Computed values

1. K₆InAuS₄ (potassium indium gold sulfide) (R3̄, No. 148): PET-OMat-S (machine-learned potential) elastic constant C44 5.75 GPa